Computed values

According to DFT (PBE), HfTiO4 (C2/m) has a shortest nearest-neighbor distance of 1.751 Å.